First-principles data

r2SCAN + dilute-defect thermodynamics gives a missing Ni atom in Al3Ni5 (Cmmm) (the 4h Ni site, with the a axis shorter than b) (remark: not checked against measurements) an effective formation energy at low temperature (stoichiometric crystal) of 1.09 eV.

r2SCAN + dilute-defect thermodynamics gives Ta on the Si site in TaSi2 (P6_222) (remark: not checked against measurements) an effective formation energy at low temperature (stoichiometric crystal) of 3.32 eV.